Calculated properties

Q: What does DFT-HSE06 give for the (110) surface of La4CuZn in P4/mmm (10.5 Å film)?
A: The D(E) averaged from about 0.2 eV below to about 0.2 eV above E_F is 0.871 states/eV per atom.

Q: What does r2SCAN+SOC give for a (110) slab of Rh5Ti4Mg in P4/mmm (8.8 Å thick layer)?
A: The D(E) averaged from about 0.2 eV below to about 0.2 eV above E_F is 0.512 states/eV per atom.

Task: estimate the DFT-HSE06 result for the (110) surface of Ta2AuAl in P4/mmm (4.0 Å film).
Answer: D(E) averaged from about 0.2 eV below to about 0.2 eV above E_F 0.363 states/eV per atom

Q: What does DFT-HSE06 give for the (110) surface of La8PtAu2 in C2/m (10.0 Å film)?
A: The D(E) averaged from about 0.2 eV below to about 0.2 eV above E_F is 1.054 states/eV per atom.

Q: What does DFT-r2SCAN give for a (11-20) slab of Cu3NiCo2 in P3m1 (3.7 Å thick layer)?
A: The D(E) averaged from about 0.2 eV below to about 0.2 eV above E_F is 0.621 states/eV per atom, the degree of spin polarisation around E_F is -61.49 % and the max. atomic spin moment m_s is 2.148 μB.

Q: What does DFT-PBEsol give for a (110) slab of Ni2Ti6N in C2/m (11.4 Å thick layer)?
A: The D(E) averaged from about 0.2 eV below to about 0.2 eV above E_F is 0.976 states/eV per atom.

Task: estimate the r2SCAN+rVV10 result for a (100) slab of CuTi2H2 in I4/mmm (6.2 Å thick layer).
Answer: D(E) averaged from about 0.2 eV below to about 0.2 eV above E_F 0.542 states/eV per atom

Q: What does DFT-r2SCAN give for a (110) slab of SnRuVTi in F-43m (8.9 Å thick layer)?
A: The D(E) averaged from about 0.2 eV below to about 0.2 eV above E_F is 0.427 states/eV per atom, the degree of spin polarisation around E_F is 78.71 % and the max. atomic spin moment m_s is 2.610 μB.

Task: estimate the DFT (LDA) result for a (100) slab of AlNiTi2 in I4/mmm (4.1 Å thick layer).
Answer: D(E) averaged from about 0.2 eV below to about 0.2 eV above E_F 1.080 states/eV per atom

Task: estimate the DFT-HSE06 result for a (110) slab of InAuSb in F-43m (7.1 Å thick layer) (remark: doubtful).
Answer: D(E) averaged from about 0.2 eV below to about 0.2 eV above E_F 0.380 states/eV per atom

Q: What does DFT (LDA) give for a (11-20) slab of Co2RhMo in P3m1 (4.0 Å thick layer)?
A: The D(E) averaged from about 0.2 eV below to about 0.2 eV above E_F is 1.587 states/eV per atom, the degree of spin polarisation around E_F is -41.26 % and the max. atomic spin moment m_s is 1.946 μB.

Task: estimate the HISS result for Hf2S3 in R-3.
Answer: D(E) averaged from about 0.2 eV below to about 0.2 eV above E_F 0.260 states/eV per atom

Q: What does DFT-r2SCAN give for the (10-10) surface of MoNi5 in P-62m (3.8 Å film)?
A: The D(E) averaged from about 0.2 eV below to about 0.2 eV above E_F is 1.613 states/eV per atom.

Task: estimate the r2SCAN+D3(BJ)-ATM result for a (110) slab of In2Sc3Te6 in C2/m (17.8 Å thick layer).
Answer: D(E) averaged from about 0.2 eV below to about 0.2 eV above E_F 0.234 states/eV per atom

Q: What does PBEsol+D3(BJ) give for the (110) surface of AgInBi in F-43m (12.0 Å film) (remark: doubtful)?
A: The D(E) averaged from about 0.2 eV below to about 0.2 eV above E_F is 0.574 states/eV per atom.

Q: What does r2SCAN+SOC give for a (110) slab of ZnPd2Sc3 in P4/mmm (9.3 Å thick layer)?
A: The D(E) averaged from about 0.2 eV below to about 0.2 eV above E_F is 0.737 states/eV per atom.

Q: What does DFT-r2SCAN give for a (100) slab of RhIrBaB2 in I-4m2 (5.8 Å thick layer)?
A: The D(E) averaged from about 0.2 eV below to about 0.2 eV above E_F is 0.437 states/eV per atom.

Task: estimate the r2SCAN+SOC result for a (001) slab of IrTiSc in Pnma (7.7 Å thick layer).
Answer: D(E) averaged from about 0.2 eV below to about 0.2 eV above E_F 0.994 states/eV per atom

Task: estimate the DFT-PBEsol result for a (100) thin film of Ga2Ru2La2C (about 13 Å thick, orientation given in the ordered crystal's axes, with aluminum in place of the outermost gallium).
Answer: D(E) averaged from about 0.2 eV below to about 0.2 eV above E_F 0.641 states/eV per atom

Task: estimate the r2SCAN+D3(BJ)-ATM result for Sn2InLa6 in P-62m.
Answer: D(E) averaged from about 0.2 eV below to about 0.2 eV above E_F 1.185 states/eV per atom

Task: estimate the HISS result for the (11-20) surface of Ti2RhN in R-3m (4.4 Å film).
Answer: D(E) averaged from about 0.2 eV below to about 0.2 eV above E_F 0.660 states/eV per atom

Task: estimate the DFT-PBEsol result for a (101) slab of In4AgRh5 in P4/mmm (12.5 Å thick layer).
Answer: D(E) averaged from about 0.2 eV below to about 0.2 eV above E_F 0.578 states/eV per atom

Task: estimate the HISS result for a (110) slab of Ga2Ag7Au2 in C2/m (13.9 Å thick layer).
Answer: D(E) averaged from about 0.2 eV below to about 0.2 eV above E_F 0.277 states/eV per atom

Task: estimate the DFT-PBEsol result for a (100) slab of Au3Mn in I4/mmm (8.0 Å thick layer) (remark: doubtful).
Answer: D(E) averaged from about 0.2 eV below to about 0.2 eV above E_F 0.555 states/eV per atom

Task: estimate the DFT (LDA) result for a (10-10) slab of InAgNi2 in P-3m1 (10.2 Å thick layer).
Answer: D(E) averaged from about 0.2 eV below to about 0.2 eV above E_F 0.705 states/eV per atom

Task: estimate the DFT-PBEsol result for AlWTaTi in P4mm.
Answer: D(E) averaged from about 0.2 eV below to about 0.2 eV above E_F 0.568 states/eV per atom, average Fermi velocity 2.957 10⁵ m/s, Voigt–Reuss–Hill shear modulus 80.30 GPa, VRH Young's modulus 209.2 GPa, c11 274.6 GPa and c12 147.9 GPa

Q: What does DFT-r2SCAN give for the (11-20) surface of NiCu3 in R-3m (6.2 Å film)?
A: The D(E) averaged from about 0.2 eV below to about 0.2 eV above E_F is 0.650 states/eV per atom.

Q: What does DFT-PBEsol give for CoMo2Ti3 in P4/mmm?
A: The D(E) averaged from about 0.2 eV below to about 0.2 eV above E_F is 1.099 states/eV per atom, the degree of spin polarisation around E_F is -1.34 %, the Voigt–Reuss–Hill shear modulus is 38.88 GPa, the VRH Young's modulus is 109.0 GPa, the c11 is 240.2 GPa and the c12 is 180.3 GPa.

Q: What does DFT (LDA) give for a (100) slab of Bi2Ti2Sr2OF2 in I4/mmm (6.1 Å thick layer) (remark: doubtful)?
A: The D(E) averaged from about 0.2 eV below to about 0.2 eV above E_F is 0.503 states/eV per atom.

Q: What does DFT-r2SCAN give for a (100) slab of Zn2Ag4Ca in I4/mmm (10.4 Å thick layer) (remark: doubtful)?
A: The D(E) averaged from about 0.2 eV below to about 0.2 eV above E_F is 0.395 states/eV per atom.

Task: estimate the HISS result for a (010) slab of Zn3NiY in P21/m (8.0 Å thick layer).
Answer: D(E) averaged from about 0.2 eV below to about 0.2 eV above E_F 0.386 states/eV per atom

Task: estimate the r2SCAN+rVV10 result for a (11-20) slab of ZnAg2Sr in R3m (4.5 Å thick layer).
Answer: D(E) averaged from about 0.2 eV below to about 0.2 eV above E_F 0.320 states/eV per atom